DFT results

According to PET-OMAD-S (machine-learned potential), orthorhombic PtSi ((001) biaxial strain, ε = -2%) has a lowest zone-centre optic mode frequency (negative when imaginary) of 27.44 cm^-1.
At the SevenNet-l3i5 (machine-learned potential) level, Ti2NbMoN4 [P3m1] shows a lowest zone-centre optic mode frequency (negative when imaginary) of 78.45 cm^-1.
At the EAM (force field) level, Co2Cu [P-3m1, trigonal] shows a lowest zone-centre optic mode frequency (negative when imaginary) of 102.8 cm^-1.
At the GFN1-xTB (tight binding) level, In5B2P4As3 [R3m] shows a lowest zone-centre optic mode frequency (negative when imaginary) of -46.11 cm^-1.